Calculated properties

crystal  symmetry  system  method  remark  result
α-quartz SiO2  P3221  Zr on Si's site next to a vacancy of Si, net spin 0 μB at charge -2 and 1 μB at charge -3, in a metastable form at charge -2  DD-r2SCAN  it has rearranged away from the named sites; the same atoms are lower as another defect; a lower electronic state was found; one charge is never the lowest (negative U); an unsure charge correction; other motions may carry the capture; one vibration describes it poorly; such barriers missed their lab check, and real ones can be far lower  Marcus capture barrier (hole capture at charge -3) 0.14 eV
cubic Y2O3  Ia-3  Mn on Y's site, on the Y site with 6 O neighbours at a mean 2.28 Å, net spin 4 μB at charge 0 and 5 μB at charge -1  DD-r2SCAN  the host also self-traps holes; such barriers missed their lab check, and real ones can be far lower  Marcus capture barrier (hole capture at charge -1) 0.26 eV
4H-SiC  P63mc  B on C's site next to interstitial H, on the quasi-cubic site of C, net spin 1 μB at charge -1 and 0 μB at charge -2  HSE06 hybrid DFT  one charge is never the lowest (negative U); the pair isn't bound at some charges; one vibration describes it poorly; from an extrapolated curve; such barriers missed their lab check, and real ones can be far lower  Marcus capture barrier (electron capture at charge -1) 0.05 eV
monoclinic HfO2  P21/c  interstitial H next to interstitial O, net spin 1 μB at charge +2 and 0 μB at charge +1, in a metastable form at charge +1  r2SCAN meta-GGA  the pair isn't bound at some charges; one vibration describes it poorly; one charge is only metastable; from an extrapolated curve; such barriers missed their lab check, and real ones can be far lower  Marcus capture barrier (electron capture at charge +2) 1.82 eV
c-In2O3  -  indium-site mercury (Hg_In), In site with 6 O ligands, mean bond length 2.19 Å, net spin moment 1 μB when the charge is 0 and 0 μB when it is -1  HISS  the host also self-traps holes; such barriers missed their lab check, and real ones can be far lower  Marcus capture barrier (hole capture at charge -1) 0.20 eV
C  Fd-3m  Sn on C's site next to interstitial H, net spin 1 μB at charge 0 and 0 μB at charge -1  r2SCAN meta-GGA  the pair isn't bound at some charges; such barriers missed their lab check, and real ones can be far lower  Marcus capture barrier (electron capture at charge 0) 0.61 eV
α-Al2O3  R-3c  zinc–hydrogen complex (Zn_Al–H_i), spin-polarized, total moment 0 μB at charge state 0 and 1 μB at charge state -1, not the lowest-energy structure but a metastable one at charge state -1  r2SCAN meta-GGA  one charge is never the lowest (negative U); other motions may carry the capture; one vibration describes it poorly; from an extrapolated curve; such barriers missed their lab check, and real ones can be far lower  Marcus capture barrier (hole capture at charge -1) 0.20 eV
monoclinic Ga2O3  -  sulfur–vacancy complex (S_O–V_Ga), mean bond lengths 1.84 Å to the 4 O neighbours of the Ga site and 1.87 Å to the 3 Ga neighbours of the O site, net magnetization 0 μB at charge +1 and 1 μB at charge 0  HISS  one charge is never the lowest (negative U); the same atoms are lower as another defect; a lower electronic state was found; it has rearranged away from the named sites; the host also self-traps holes; from an extrapolated curve; such barriers missed their lab check, and real ones can be far lower  Marcus capture barrier (hole capture at charge 0) 0.15 eV
beta-Si3N4  -  boron–carbon complex (B_Si–C_N), N site with 3 Si ligands, mean bond length 1.73 Å, net spin moment 1 μB when the charge is +1 and 0 μB when it is 0  HSE06 hybrid DFT  other motions may carry the capture; from an extrapolated curve; such barriers missed their lab check, and real ones can be far lower  Marcus capture barrier (electron capture at charge +1) 1.24 eV
cubic BN  -  boron-site magnesium (Mg_B), spin magnetic moments of 2 and 1 μB in charge states +1 and 0, respectively  HSE06 hybrid DFT  the carrier changes its orbital on the way; from an extrapolated curve; such barriers missed their lab check, and real ones can be far lower  Marcus capture barrier (hole capture at charge 0) 0.05 eV
ordered Hf0.5Zr0.5O2  Pc  hafnium-site titanium (Ti_Hf), spin magnetic moments of 2 and 1 μB in charge states +2 and +1, respectively  HSE06 hybrid DFT  the same atoms are lower as another defect; the host also self-traps holes; from an extrapolated curve; such barriers missed their lab check, and real ones can be far lower  Marcus capture barrier (hole capture at charge +1) 0.13 eV
m-ZrO2  -  nitrogen interstitial (N_i), spin magnetic moments of 1 and 0 μB in charge states +2 and +1, respectively  r2SCAN meta-GGA  other motions may carry the capture; from an extrapolated curve; such barriers missed their lab check, and real ones can be far lower  Marcus capture barrier (electron capture at charge +2) 0.16 eV
zinc-blende ZnSe  F-43m  vacancy of Zn, net spin 1 μB at charge -1 and 0 μB at charge -2  HISS  from an extrapolated curve; such barriers missed their lab check, and real ones can be far lower  Marcus capture barrier (electron capture at charge -1) 1.51 eV; classical capture barrier from the configuration-coordinate curves (hole capture at charge -2) 0.23 eV; Marcus capture barrier (hole capture at charge -2) 0.12 eV
diamond cubic Si  Fd-3m  zinc–carbon complex (Zn_Si–C_i), spin magnetic moments of 1 and 0 μB in charge states +1 and 0, respectively  HISS  it has rearranged away from the named sites; the same atoms are lower as another defect; such barriers missed their lab check, and real ones can be far lower  Marcus capture barrier (electron capture at charge +1) 0.26 eV; classical capture barrier from the configuration-coordinate curves (hole capture at charge 0) 0.20 eV; Marcus capture barrier (hole capture at charge 0) 0.05 eV
wurtzite AlN  -  nitrogen-site arsenic (As_N), spin magnetic moments of 1 and 0 μB in charge states +1 and 0, respectively  r2SCAN meta-GGA  such barriers missed their lab check, and real ones can be far lower  Marcus capture barrier (hole capture at charge 0) 0.00 eV
monoclinic InGaZnO4  P2/m  hafnium–oxygen complex (Hf_In–O_i), cation-ordered structure, In site coordinated by 6 O, average distance 2.19 Å, total magnetic moment 0 μB for q = +1 and 1 μB for q = 0, metastable configuration for q = +1  HISS  a lower electronic state was found; one charge is never the lowest (negative U); from an extrapolated curve; such barriers missed their lab check, and real ones can be far lower  Marcus capture barrier (electron capture at charge +1) 0.44 eV; Marcus capture barrier (hole capture at charge 0) 0.01 eV